According to r2SCAN+rVV10, the reaction RuCp2 → C10H9Ru* + H* (by C-H scission; RuCp2 = bis(cyclopentadienyl)ruthenium) on W(110) (clean surface) (1.13 nm² surface unit cell) (remark: crowded by its periodic images) has a d_TS(C–H) of the bond cleaved in the reaction of 1.45 angstrom and a lower limit on the imaginary-mode wavenumber at the TS of 716 cm⁻¹.
At the r2SCAN+rVV10 level, the etch step (*Si)2CCl2 + HCl(g) → (*Si)CHCl2 + *SiCl (HCl breaking the C-Si back bond; once the site has reacted with 1 Cl2; C in place of the reacting Si atom) on Si(100)(2×1) with two Cl atoms per dimer (one on each Si) (1.18 nm² supercell) (remark: includes the strain of a crowded layer) shows a C-H distance at the transition state (a bond that the reaction forms) of 1.47 Å, a Si-Cl distance at the transition state (a bond that the reaction forms) of 2.78 Å, a scissile H–Cl bond length in the transition structure of 1.58 angstrom, a scissile C–Si bond length in the transition structure of 2.56 angstrom and a lower bound for the imaginary wavenumber at the transition state of 1122 cm⁻¹.
According to r2SCAN+rVV10, the reaction MeSO3H → CH3O3S* + H* (by C-H scission; MeSO3H = methanesulfonic acid) on Cu(111) (clean surface) (0.88 nm² surface unit cell) has a d_TS(C–H) of the bond cleaved in the reaction of 1.65 angstrom and a lower limit on the imaginary-mode wavenumber at the TS of 1080 cm⁻¹.
According to r2SCAN+rVV10, the reaction toluidine → C7H8N* + H* (by C-H scission; toluidine = p-toluidine) on Mo(110) (clean surface) (1.12 nm² surface unit cell) has a d_TS(C–H) of the bond cleaved in the reaction of 1.42 angstrom, a lower limit on the imaginary-mode wavenumber at the TS of 727 cm⁻¹ and a zero-point energy correction to the transition-state energy relative to the separated reactants of -0.20 eV.